reaction Al(N(CH3)2)(iPr-amd)* → Al(iPr-amd)* + N(CH3)2* on Al-terminated Ni2Al3(10-11), iPr-amd: N,N'-diisopropylacetamidinate by RPBE//rev-vdW-DF2 -> activation barrier from the adsorbed reactant 0.77 eV
TS for the homogeneous vapor-phase exchange of ligands that converts IrCl(CO)3 and SiH2Cl2 into IrH(CO)3 and SiHCl3, singlet path, step 2 of 2 by ωB97X-D3(BJ) -> magnitude of the imaginary frequency 130 cm-1, Ir-Si distance (additional bond between the two reactants) 2.61 Å, Ir-Si Mayer bond order (additional bond between the two reactants) 0.42, total Hirshfeld charge on the first reactant's atoms 0.15 e
hydroxylated monoclinic HfO2(-111), with 2.3 terminal OH, 2.3 bridging OH and 2.3 H2O per nm², recoil ejection of Hf from the surface, kick along the outward normal to the Hf atom, which has 6 Hf-O bonds to the surface and lies 2.31 Å below the highest atom, 1.31 nm² cell at 0 K, one trajectory after a recoil of 20.85 eV, the departing fragment being the kicked atoms with any ligands that hung on them, less any that have broken away by r2SCAN molecular dynamics (remark: may be off, as the trajectory didn't conserve energy well) -> magnetic moment within the departing fragment's atomic spheres (at 122.8 fs) 0.00 μB, magnetic moment within the departing fragment's atomic spheres (at 155.8 fs) 0.00 μB, magnetic moment within the departing fragment's atomic spheres (at 194.89 fs) 0.00 μB, magnetic moment within the departing fragment's atomic spheres (at 249.37 fs) 0.00 μB, magnetic moment within the departing fragment's atomic spheres (at 298.88 fs) 0.00 μB, magnetic moment within the departing fragment's atomic spheres (at 346.42 fs) 0.00 μB
α-aluminium oxide, magnesium dopant on an aluminum site complexed with a nitrogen dopant on an oxygen site, charge 0, spin 1, about C1 symmetry, nucleus: O with 3 Al at 1.83 to 1.94 Å and 1 Mg at 2.07 Å, 2.7 Å from the atom with the most spin by HSE06 (remark: the sign means little, as η is near 1) -> quadrupole coupling eQVzz/h of ¹⁷O 2.46 MHz, field-gradient asymmetry η 0.95
ionizing collision of an electron with a free TeCl(NiPr2) molecule producing Te(NiPr2) + Cl⁺ + 2e by ωB97M-V//ωB97X-D3(BJ) (remark: not checked against measurements) -> thermochemical threshold energy at 0 K 15.73 eV
amorphous SiO2 with 2.1 OSiMe3 and 2.1 OH per nm², Br atom (bonded to Hf; Br-Hf 2.50 Å; one of 2 alike) of intact adsorbed HfBr4, coverage 0.69 per nm² by PBEsol ΔSCF on r2SCAN+rVV10 geometries (remark: not checked against measurements; one small patch, and a learned potential made the glass; the surface is metastable, as it has a lower form) -> core-level Br 3d5/2 binding-energy shift (relative to Br bonded to Hf in gaseous HfBr4) -2.43 eV
TaCl5* on TaSi2(10-12) (Si-terminated) with 7.9 Cl per nm² pre-adsorbed, 1.53 nm² cell by r2SCAN+rVV10//rev-vdW-DF2 (remark: the same calculation in rev-vdW-DF2 missed its lab check on clean surfaces; the surface itself rearranges; the layer rearranges into a lower form than its reference; may include a further rebuilding of the surface) -> adsorption energy (negative if bound) -0.45 eV
gas-phase ion-pair formation e⁻ + ZnMe2(NHMe2) → ZnMe(NHMe2)⁺ + CH3⁻ + e⁻ by CCSD(T)//ωB97X-D3(BJ) (remark: not checked against measurements) -> thermochemical threshold energy at 0 K 7.86 eV
pyridine adsorbed on clean GaSb(110), coverage 0.63 per nm², intact by rev-vdW-DF2//r2SCAN+rVV10 (remark: the same calculation in r2SCAN+rVV10 missed its lab check) -> adsorption energy (negative if bound) -1.11 eV
diamond-cubic Ge (Fd-3m), Si on Ge's site next to interstitial H, net spin 0 μB at charge +1 and 1 μB at charge 0 by DD-r2SCAN (remark: one charge is never the lowest (negative U); such values missed their lab check) -> relaxation energy (charge +1, from the geometry of charge 0) 0.05 eV, Huang Rhys factor (charge +1, from the geometry of charge 0) 2.5, effective phonon energy (charge +1, along the +1/0 configuration coordinate) 18 meV, effective phonon energy (charge 0, along the +1/0 configuration coordinate) 16 meV, emission width at 0 K (hole capture at charge 0) 0.07 eV
vanadium on Ti's site in free-standing monolayer TiS3 by r2SCAN+rVV10 (remark: the carrier is lower when delocalised; such values missed their lab check) -> transition level above valence band (0/-1) 1.30 eV, transition level below conduction band (0/-1) -0.78 eV, transition level relative to the vacuum level (0/-1) -4.29 eV
MoP (molybdenum monophosphide) (P-6m2), freestanding (0001) thin film (t = 3.02 nm), 19 atomic layers, both faces Mo-terminated, with 5.5 N atoms/nm² adsorbed in an ordered layer on the top face by PBEsol on rescaled r2SCAN geometries (remark: this method missed its lab check on elements' work functions) -> work function (mean of the top and bottom faces) 4.52 eV
HCOOH* → HCO* + OH* on the Rh(111) surface with 1.3 (Cp) nm⁻² preadsorbed, 1.57 nm² cell by harmonic transition-state theory on rev-vdW-DF2 (remark: this method missed its lab check on clean surfaces' barriers) -> log10 of the forward rate constant in s⁻¹ (200 °C) 9.1, log10 of the forward rate constant in s⁻¹ (300 °C) 9.6, log10 of the forward rate constant in s⁻¹ (400 °C) 9.9, log10 of the backward rate constant in s⁻¹ (300 °C, per site at unit coverages) 8.4
amorphous multicomponent oxide with In, Ga and Zn cations in a mole ratio of 2:1:2, Zn atom (neighbours O at 1.92, 1.96 and 1.97 Å; H at 1.87 Å; nearest metal In at 2.96 Å; 1.87 Å from the defect) at an O vacancy holding one H (charge +1; as H on metal; the missing O was bonded to 2 In and 1 Zn; nearest metals In at 2.0 Å, Zn at 2.1 Å, In at 2.1 Å, Zn at 2.9 Å and Ga at 3.6 Å) by HSE06 ΔSCF on r2SCAN geometries (remark: not checked against measurements; a learned potential made the glass; without the cell's charged background, about 0.2 eV higher per unit of positive charge) -> core-level Zn 2p binding-energy shift (relative to its element's mean in the defect-free film) 0.70 eV
A-lanthanum(III) oxide, germanium dopant on a lanthanum site complexed with hydrogen at an interstitial site, charge +1, spin 1/2, about Cs symmetry, nucleus: O with 1 H at 0.98 Å and 5 La at 2.58 to 2.85 Å, 3.28 Å from the atom with the most spin by r2SCAN on HSE06 geometries (remark: this charge is never the stable one; in a test radical the isotropic part was over 25% off the all-electron value) -> isotropic ¹⁷O hyperfine coupling a -15.1 MHz, axial ¹⁷O hyperfine coupling b (A∥ = a + 2b) -3.89 MHz
As2Se3 glass, one CH4 molecule by r2SCAN on r2SCAN+rVV10 geometries (remark: not checked against measurements; a learned potential made the glass; in some cells one of the path's saddles is unconfirmed, so the barrier may be too low, or a lower path may be missing) -> barrier to permeation (highest point of the easiest path through the glass, relative to the free gas, median over 5 cells) 1.39 eV, barrier to diffusion (highest point of the easiest path through the glass, relative to the lowest site, median over 5 cells) 1.16 eV